1. wurtzite GaN, Pb_Ga, charge 0, spin 1/2, about C3v symmetry, nucleus: Ga with 4 N at 1.92 to 1.95 Å, 1.92 Å from the atom with the most spin, mean of 3 alike: HSE06 (remark: the isotropic part lacks core polarization) isotropic ⁶⁹Ga hyperfine coupling a -21.2 MHz, axial ⁶⁹Ga hyperfine coupling b (A∥ = a + 2b) 0.74 MHz
2. Mo₂C (Pbcn), Ir_Mo, rich limits set by the pure elements or spontaneous vacancies, ignoring other compounds: r2SCAN (remark: not checked against measurements) solution energy (Mo-rich, Ir from bulk Ir) 1.19 eV, solution energy (C-rich, Ir from bulk Ir) 0.94 eV
3. zinc-blende GaAs, Taᵢ, net spin 2 μB at charge +1 and 1 μB at charge 0: HISS (remark: such values missed their lab check) emission width at 0 K (hole capture at charge 0) 0.13 eV
4. bare rutile TiO2(110), ordered monolayer of the amine C18H39N (R-NH2 → RNH2*, R = octadecyl), 5.23 molecules per nm², 2 per cell: rev-vdW-DF2 (remark: this kind of calculation missed its lab check; sensitive to the slab's thickness; such tilts were far too large; not every molecule is bonded to the surface) mean tilt of the tails from the surface normal 26 degrees
5. zinc-blende ZnS (F-43m), P_S, charge +3, atom: Zn with 3 S at 2.20 to 2.61 Å and 1 P at 2.35 Å, 2.4 Å from the defect: r2SCAN Bader charge of Zn (ground state) 0.86 e, change in the Bader charge of Zn (from the perfect crystal) -0.08 e
6. SiH2CH3 adsorbed on Ni-terminated δ-Ni2Si(100) (axes b < a < c) precovered with 22.9 Ni per nm², 1.05 nm² cell: rev-vdW-DF2 shortest bond from adsorbate Si to surface Ni 2.24 Å, shortest bond from adsorbate H to surface Ni 1.58 Å, C-H bond length within the adsorbate 1.10 Å, C-Si bond length within the adsorbate 1.88 Å, Si-H bond length within the adsorbate 1.71 Å
7. CoSi2 (Fm-3m), free-standing 1.13 nm thick (110) film, 6 atomic layers, with 5 H atoms/nm² adsorbed in an ordered layer on the top face: RPBE on rescaled r²SCAN geometries density of states at the Fermi level (per atom of the conductor) 0.436 states/(eV atom)
8. Rh-doped W(110) (one substitutional Rh in the topmost layer): rev-vdW-DF2 (remark: this method missed its lab check on pure metals) substitution energy (Rh taken from solid Rh, W returned to solid W) -0.44 eV, segregation energy (from the like site 4.4 Å deep, negative if this site is favored) -1.27 eV